First-principles data

CoGe(100) slab (space group Pnma), thickness t = 5.4 Å by PBEsol+DMFT → largest screened d-shell local moment in the paramagnetic phase 0.887 Bohr magnetons, largest instantaneous d-shell magnetic moment 1.578 Bohr magnetons, m*/m_band 2.945
Zr3VN4 (space group R-3m), Bi substituting for V, 1 in 4 by PBEsol+DMFT → largest screened d-shell local moment in the paramagnetic phase 2.239 Bohr magnetons, largest instantaneous d-shell magnetic moment 2.603 Bohr magnetons
HfZrVS6 (space group P312), sheet, 1L nanosheet by PBEsol+DMFT → largest screened d-shell local moment in the paramagnetic phase 1.107 Bohr magnetons, largest instantaneous d-shell magnetic moment 1.886 Bohr magnetons, m*/m_band 2.147
CrTaC2(110) slab (space group P4/mmm), thickness t = 6.5 Å by PBEsol+DMFT → largest screened d-shell local moment in the paramagnetic phase 1.339 Bohr magnetons, largest instantaneous d-shell magnetic moment 2.270 Bohr magnetons, m*/m_band 1.797
Fe4NiAl5 (space group P4/mmm) by PBEsol+DMFT → largest screened d-shell local moment in the paramagnetic phase 0.637 Bohr magnetons, largest instantaneous d-shell magnetic moment 1.748 Bohr magnetons, m*/m_band 1.674
Sr2PtH4 (space group I4/mmm), Co-for-Pt substitution, 1 in every 5 substituted by PBEsol+DMFT → largest screened d-shell local moment in the paramagnetic phase 1.181 Bohr magnetons, largest instantaneous d-shell magnetic moment 1.434 Bohr magnetons
Hf4Ir4Co4Zn3In (space group P-43m) by PBEsol+DMFT → largest screened d-shell local moment in the paramagnetic phase 0.337 Bohr magnetons, largest instantaneous d-shell magnetic moment 1.430 Bohr magnetons, m*/m_band 1.534
WVS2Se2 (space group Pm) by PBEsol+DMFT → largest screened d-shell local moment in the paramagnetic phase 0.530 Bohr magnetons, largest instantaneous d-shell magnetic moment 1.844 Bohr magnetons
L12 TiIr3 (space group Pm-3m), Ag substituting for Ti, 1 in 8 by PBEsol+DMFT → largest screened d-shell local moment in the paramagnetic phase 0.079 Bohr magnetons, largest instantaneous d-shell magnetic moment 1.567 Bohr magnetons
ScZrRuCo (space group F-43m), Ni-for-Co substitution, 1 in every 8 substituted by PBEsol+DMFT → largest screened d-shell local moment in the paramagnetic phase 0.370 Bohr magnetons, largest instantaneous d-shell magnetic moment 1.475 Bohr magnetons
CoO2, sheet by PBEsol+DMFT → largest screened d-shell local moment in the paramagnetic phase 0.687 Bohr magnetons, largest instantaneous d-shell magnetic moment 1.558 Bohr magnetons
CoAgCu4 (space group P4mm), (110) surface, 3.7 Å film by PBEsol+DMFT → largest screened d-shell local moment in the paramagnetic phase 1.675 Bohr magnetons, largest instantaneous d-shell magnetic moment 1.863 Bohr magnetons
Fe2PVO7, (010) film, about 8 Å thick ({11-20} on the underlying hexagonal axes), with S for the outermost O by PBEsol+DMFT → largest screened d-shell local moment in the paramagnetic phase 3.782 Bohr magnetons, largest instantaneous d-shell magnetic moment 3.815 Bohr magnetons
D019 Fe3Ga (space group P63/mmc) by PBEsol+DMFT → largest screened d-shell local moment in the paramagnetic phase 1.466 Bohr magnetons, largest instantaneous d-shell magnetic moment 2.183 Bohr magnetons
Mg2Ti3AlS8 (space group R-3m) by PBEsol+DMFT → largest screened d-shell local moment in the paramagnetic phase 0.659 Bohr magnetons, largest instantaneous d-shell magnetic moment 1.534 Bohr magnetons
NiPtBi2O8 (space group P2/m), neutral vacant O site (next to 2 Bi and 1 Pt), supercell of 24 atoms by PBEsol+DMFT → largest screened d-shell local moment in the paramagnetic phase 1.757 Bohr magnetons, largest instantaneous d-shell magnetic moment 1.837 Bohr magnetons
PdCuSn (space group P4/nmm) by PBEsol+DMFT → largest screened d-shell local moment in the paramagnetic phase 0.014 Bohr magnetons, largest instantaneous d-shell magnetic moment 0.676 Bohr magnetons, m*/m_band 1.008
CuZrBr6 (space group C2), neutral interstitial H atom, supercell of 32 atoms by PBEsol+DMFT → largest screened d-shell local moment in the paramagnetic phase 0.002 Bohr magnetons, largest instantaneous d-shell magnetic moment 0.129 Bohr magnetons
V2Cr2Al5 (space group Immm) by PBEsol+DMFT → largest screened d-shell local moment in the paramagnetic phase 1.158 Bohr magnetons, largest instantaneous d-shell magnetic moment 2.335 Bohr magnetons, m*/m_band 1.917
FeAl2 (space group P4/mmm), Ru substituting for Fe, 1 in 8 by PBEsol+DMFT → largest screened d-shell local moment in the paramagnetic phase 0.884 Bohr magnetons, largest instantaneous d-shell magnetic moment 1.819 Bohr magnetons
MoWSi2Ge2 (space group Cmmm) by PBEsol+DMFT → largest screened d-shell local moment in the paramagnetic phase 0.000 Bohr magnetons, largest instantaneous d-shell magnetic moment 1.687 Bohr magnetons, m*/m_band 1.033
TaMnCo2 (space group Fm-3m) by PBEsol+DMFT → largest screened d-shell local moment in the paramagnetic phase 3.533 Bohr magnetons, largest instantaneous d-shell magnetic moment 3.696 Bohr magnetons
Cd2Mn3O8 (space group C2/m), S-for-O substitution (site 1 of 3), 1 in every 16 substituted by PBEsol+DMFT (remark: not the ground state) → largest screened d-shell local moment in the paramagnetic phase 3.015 Bohr magnetons, largest instantaneous d-shell magnetic moment 3.221 Bohr magnetons
IrCo2Ag (space group R-3m) by PBEsol+DMFT → largest screened d-shell local moment in the paramagnetic phase 1.157 Bohr magnetons, largest instantaneous d-shell magnetic moment 1.727 Bohr magnetons